Simulation summary

substitutionally Sb-doped MgZnO2 (Pmc21, 6.25% of Zn sites, 1.3×10²¹ cm⁻³), chemically ordered alloy, supercell of neutral dopants, lattice constants from undoped r2SCAN, m dopant site, SOC not included by r²SCAN (remark: not checked against measurements; another form is close in energy, and other methods may prefer it) -> cell volume times rms matrix element of the dopant potential between conduction states separated by 0.74 Å⁻¹ and lying 1.26 eV from the band edge 240 eV Å³
rhenium-doped In2O3 (Ia-3) containing 9.5×10²⁰ cm⁻³ of substitutional Re_In (3.12% of that sublattice), neutral impurity under periodic boundary conditions, site surrounded by 6 O, site-symmetry group -3, cell held at the undoped r2SCAN lattice, without spin-orbit coupling by LAK on r2SCAN geometries (remark: not checked against measurements) -> band centre of the minority-spin Re d states in the conduction band above the VBM 4.41 eV, bottom of the Re d level in the conduction band in the minority-spin channel, referenced to the valence band maximum 4.13 eV, upper edge of the minority-spin Re d resonance in the conduction band relative to the VBM 4.59 eV, occupation of the minority-spin Re d state in the CB 0.0 %, Re-projected weight of the minority-spin Re d level within the conduction band 62 %
boron arsenide (BAs) (space group F-43m, no. 216), Ga_B at the (111) CTB, rotation twin boundary, defect charge 0, with respect to the same defect in the bulk by HSE06 on r2SCAN geometries (VASP) (remark: not checked against measurements) -> segregation energy E_seg (negative if favourable) in locally hexagonal stacking, 1.1 Å from the fault centre on the anion-face side -0.091 eV, site energy at 1.7 Å from the fault center toward the cation face (cubic stacking) -0.051 eV
gas-phase ligand exchange Ru(MeCp)2 + Al(CH3)3 → Ru(MeCp)(CH3) + Al(MeCp)(CH3)2 by transition-state theory with Eckart tunneling on PBE0-D3(BJ)//ωB97X-D3(BJ) (remark: not checked against measurements; in ωB97M-V at 300 °C it's limited by the products' separation, so only an upper bound; one step's saddle wasn't found in DFT) -> log₁₀ of the rate coefficient in cm³ molecule⁻¹ s⁻¹ at 100 °C in the high-pressure limit -48.7, log₁₀ of the rate coefficient in cm³ molecule⁻¹ s⁻¹ at 200 °C in the high-pressure limit -39.9, log₁₀ of the rate coefficient in cm³ molecule⁻¹ s⁻¹ at 300 °C in the high-pressure limit -34.1, log₁₀ of the rate coefficient in cm³ molecule⁻¹ s⁻¹ at 400 °C in the high-pressure limit -30.1
hafnium silicate (HfSiO4) (space group I4_1/amd, no. 141), Ti–vacancy complex (Ti_Hf–V_O), charge +1, spin 1/2, about Cs symmetry, nucleus: Ti with 7 O at 2.02 to 2.50 Å, part of the defect and with the most spin by HSE (remark: transition-metal guests' couplings missed their lab check; much of the isotropic part may be the PAW potential's error; the orbital term is left out, and may be large) -> isotropic HFCC of titanium-47 46.5 MHz
unmodified platinum (111), ordered monolayer of the phosphonic acid C6H7O3P (R-PO(OH)2 → RPO3H* + ½ H2, R = phenyl), surface density 3.75 molecules per nm², 1 in each cell by r2SCAN+rVV10 on rev-vdW-DF2 geometries (remark: this kind of calculation missed its lab check; such changes were mostly too negative) -> work function change upon coating -1.93 eV
amorphous In-Ga-O with In:Ga = 1:1, Ga atom (bonded to 4 O; 3.49 Å from the defect) at an O vacancy (charge +2; the missing O was bonded to 3 In and 1 Ga; nearest metals In at 2.0 Å, In at 2.1 Å, Ga at 2.3 Å, In at 2.5 Å and Ga at 3.3 Å) by HSE06 on r2SCAN geometries (remark: such values missed their lab check; a learned potential made the glass) -> ⁷¹Ga quadrupole coupling C_Q (eQV_zz/h) -18.3 MHz
ruthenium monosilicide (RuSi) (space group Pm-3m, no. 221), substitutional vanadium on the Si site by RPBE on r2SCAN geometries (remark: not checked against measurements; the lone guest isn't fully relaxed; a moment differs between the k-meshes) -> solution energy of V relative to bulk V and bulk Si 0.53 eV